Calculated properties

When oxygen interstitial defect in a-In-Zn-O, In/Zn = 1/3 (at a site where it rests at charge 0 as a peroxide ion, with O bonded to Zn at 2.06 Å, Zn at 2.06 Å, In at 2.40 Å, and O bonded to Zn at 1.96 Å, Zn at 2.16 Å, Zn at 2.24 Å) is calculated with HSE06 (relaxed in HSE06) (remark: a learned potential made the glass; not checked against measurements, and a related check on crystals missed; one site in one model; includes a lasting rearrangement of the glass), the transition level (0/2-) above E$_v$ is 1.49 eV.
When $\mathrm{Ni_{Si}}$ in diamond cubic silicon (No. 227) (M$_{tot}$ = 0 μ_B at q = 0, M$_{tot}$ = 1 μ_B at q = -1) is calculated with DFT-HSE06 (remark: the spin is unsure), the acceptor level (0/-) above E$_v$ is 0.61 eV and the acceptor level (0/-) below E$_c$ is 0.53 eV. Experimentally, Si (Fd-3m) has a defect level above the valence band of 0.18 eV (for Ni, acceptor, defect configuration uncertain, Hall effect or DLTS) and a defect level below the conduction band of 0.41 eV (for Ni, acceptor, substitutional).
We ran DFT-HSE06 on $\mathrm{Ge_{N}}$ in wurtzite aluminum nitride (M$_{tot}$ = 2 μ_B at q = +1, M$_{tot}$ = 1 μ_B at q = 0) and found that its donor level (+/0) above E$_v$ is 2.31 eV and its donor level (+/0) below E$_c$ is 3.28 eV.
When Mn on W's site beside a vacancy of S in free-standing monolayer 2H-WS2 is calculated with DFT-HSE06 (remark: such values missed their lab check), the double acceptor level (-/2-) above E$_v$ is 2.65 eV, the double acceptor level (-/2-) below E$_c$ is -0.29 eV and the ε(-1/-2) vs. vacuum is -3.46 eV.
We ran DD-RSH-CAM on Cl on N's site in YAl3N4 (Cm) (an ordered alloy, on the 2a site with 4 Al neighbours at a mean 2.02 Å) (remark: a lower state may be missing) and found that its transition level (2+/0) above E$_v$ is 4.17 eV and its transition level (2+/0) below E$_c$ is 0.10 eV.
When $\mathrm{Ti_{i}}$ in YAG (YAG) is calculated with r2SCAN with HSE06 band edges (remark: a lower state may be missing; less sure for a partly filled d or f shell; an unsure finite-size correction; the host's gap may be too narrow), the transition level (4+/3+) above E$_v$ is 2.92 eV, the transition level (4+/3+) below E$_c$ is 3.34 eV, the triple donor level (3+/2+) above E$_v$ is 4.14 eV and the triple donor level (3+/2+) below E$_c$ is 2.12 eV.
We ran DD-RSH-CAM on $\mathrm{P_{Se}}$ in 2H-molybdenum diselenide (remark: may be too deep; this method missed its lab check) and found that its acceptor level (0/-) above E$_v$ is 0.27 eV and its acceptor level (0/-) below E$_c$ is 1.11 eV.
We ran DFT-r2SCAN on $\mathrm{C_{i}}$ in beta-gallium oxide (M$_{tot}$ = 0 μ_B at q = +2, M$_{tot}$ = 1 μ_B at q = +1) (remark: one charge is never the lowest (negative U); this method missed its lab check) and found that its double donor level (2+/+) above E$_v$ is 2.80 eV and its double donor level (2+/+) below E$_c$ is 0.22 eV.
When Ge_Se in free-standing monolayer 2H-WSe$_2$ is calculated with r2SCAN+rVV10 + spin-orbit coupling (remark: such values missed their lab check), the double acceptor level (-/2-) above E$_v$ is 1.71 eV, the double acceptor level (-/2-) below E$_c$ is -0.30 eV and the ε(-1/-2) vs. vacuum is -3.38 eV.
We ran DFT-HSE06 on a $\mathrm{Zr_{Hf}}$-$\mathrm{H_{i}}$ pair in m-hafnium oxide (M$_{tot}$ = 0 μ_B at q = +1, M$_{tot}$ = 1 μ_B at q = 0) (remark: one charge is never the lowest (negative U)) and found that its donor level (+/0) above E$_v$ is 5.14 eV and its donor level (+/0) below E$_c$ is 0.58 eV.
When Tc on In's site in bixbyite In2O3 (Ia-3) (in its lowest form at each charge) is calculated with DD-r2SCAN (remark: its two charges lie on unlike sites or axes; not checked against measurements), the double donor level (2+/+) above E$_v$ is 1.48 eV, the shift per unit pressure of the (+2/+1) defect level measured from the valence band edge, E$_T$ − E$_V$ is -5 meV/GPa and the pressure coefficient of the (+2/+1) transition level relative to the conduction band, as depth below the CBM is 41 meV/GPa.
When interstitial Ru in B-Nb2O5 (C2/c) is calculated with r2SCAN with HSE06 band edges (remark: a lower state may be missing; less sure for a partly filled d or f shell; an unsure finite-size correction; a charge may not be stable; the host's gap is unsure), the transition level (5+/4+) above E$_v$ is 1.74 eV, the transition level (5+/4+) below E$_c$ is 2.32 eV, the transition level (4+/3+) above E$_v$ is 1.94 eV and the transition level (4+/3+) below E$_c$ is 2.12 eV.
We ran HSE06 + a hydrogenic model with r2SCAN's band mass on $\mathrm{P_{In}}$ in indium gallium zinc oxide (No. 160) (remark: the host's gap may be too narrow) and found that its double donor level (2+/+) above E$_v$ is 2.93 eV, its double donor level (2+/+) below E$_c$ is 0.11 eV, its donor level (+/0) above E$_v$ is 3.01 eV and its donor level (+/0) below E$_c$ is 0.03 eV.
We ran DD-RSH-CAM on $\mathrm{Mo_{B}}$ in cubic boron arsenide (No. 216) (remark: less sure for a partly filled d or f shell) and found that its donor level (+/0) above E$_v$ is 0.65 eV, its donor level (+/0) below E$_c$ is 1.15 eV, its acceptor level (0/-) above E$_v$ is 1.27 eV and its acceptor level (0/-) below E$_c$ is 0.53 eV.
We ran r2SCAN+rVV10 on Sn_Mo with an adjacent S vacancy in freestanding single-layer 2H-MoS$_2$ (remark: such values missed their lab check) and found that its double acceptor level (-/2-) above E$_v$ is 1.97 eV, its double acceptor level (-/2-) below E$_c$ is -0.20 eV and its ε(-1/-2) vs. vacuum is -4.19 eV.
When C on Mg's site in MgO (Fm-3m) is calculated with r2SCAN with HSE06 band edges (remark: the host's gap may be too narrow), the double donor level (2+/+) above E$_v$ is 2.86 eV, the double donor level (2+/+) below E$_c$ is 3.68 eV, the donor level (+/0) above E$_v$ is 3.85 eV, the donor level (+/0) below E$_c$ is 2.69 eV, the transition level (0/2-) above E$_v$ is 4.80 eV and the transition level (0/2-) below E$_c$ is 1.74 eV.